Task: estimate the r2SCAN result for Al3GaBP5 (Cm) (+1% uniaxial strain along [001]).
Answer: average volume per atom 19 Å3/atom

Task: estimate the r2SCAN result for WPt4Ag3 (I4/mmm).
Answer: heat of formation 0.0 eV atom⁻¹

Q: What does r2SCAN+D3(BJ) give for COTe (R3m) (remark: doubtful: the differences between the cells may be largely numerical noise or rounding)?
A: The lowest optical phonon frequency at Γ (imaginary shown as negative) is 77.77 cm⁻¹.

Q: What does SevenNet-0 (machine-learned potential) give for Ag7Pb (Fm-3m)?
A: The bulk elastic modulus is 75 GPa.

Q: What does PET-OMAD-S (machine-learned potential) give for Si5Ge6C (Pm)?
A: The lowest optical phonon frequency at Γ (imaginary shown as negative) is 67.02 cm⁻¹.

Q: What does r2SCAN-L give for Ca3HgO (Pm-3m) (on the lattice of Ca3ZnO)?
A: The N(E) within ~0.2 eV of EF is 0.578 states/eV per atom.

Task: estimate the ωB97X result for C6H10O6 (C2) (at 6 GPa).
Answer: calculated band gap 11.2 eV

Q: What does HSE06 give for Ba2IrO4 (P2/m)?
A: The heat of formation is -1.8 eV atom⁻¹.